Calculations on the (110) surface of zinc-blende BePo [F-43m] (12.3 Å film) with HISS+SOC yield a conduction band minimum below the vacuum level of 3.1 eV. With GGA-PBEsol, we obtain for Cs$_2$MgBr$_4$(100) [I4/mmm, tetragonal] (13.4 Å thick layer) a conduction band minimum below the vacuum level of 2.2 eV. Calculations on In$_3$AlAs$_2$Sb$_2$(11-20) [P3m1, trigonal] (4.4 Å thick layer) with GGA-PBEsol yield a conduction band minimum below the vacuum level of 3.7 eV. Calculations on the (100) surface of Cd2Zn3S4Se [Imm2] (7.9 Å film) with r²SCAN+rVV10 yield a conduction band minimum below the vacuum level of 3.9 eV. Calculations on the (100) surface of ZnO [Pbca] (8.2 Å film) with optB86b-vdW yield a conduction band minimum below the vacuum level of 4.4 eV. Measurements on ZnO (wurtzite, P63mc) find an electron affinity of 4.35 eV. Calculations on a 2D slab of Mo$_3$S$_5$Te with LDA (remark: doubtful) yield a conduction band minimum below the vacuum level of 3.7 eV. With HSEsol, we obtain for the (010) surface of zinc telluride (ZnTe) [Pmmn, orthorhombic] (13.2 Å thick layer) a conduction band minimum below the vacuum level of 3.3 eV. In the lab, ZnTe (F-43m) shows an electron affinity of 3.5 eV (300 K). Calculations on the (100) surface of zirconium titanate (ZrTiO$_4$) [P-42$_1$m, tetragonal] (7.1 Å thick layer) with HSE12 yield a conduction band minimum below the vacuum level of 4.1 eV. With HISS, we obtain for the (001) surface of Ti2GeO6 [P42/mnm] (4.4 Å film) a conduction band minimum below the vacuum level of 2.9 eV. Calculations on the (010) surface of CdHg2S2Se [Cmc21] (10.9 Å film) with r²SCAN yield a conduction band minimum below the vacuum level of 4.8 eV. Calculations on InCdBr$_3$(001) [Pnma, orthorhombic] (15.1 Å thick layer) with WC yield a conduction band minimum below the vacuum level of 3.7 eV. Calculations on Ca$_4$MgTe$_5$(11-20) [R-3m, rhombohedral] (4.4 Å thick layer) with HSEsol yield a conduction band minimum below the vacuum level of 2.5 eV.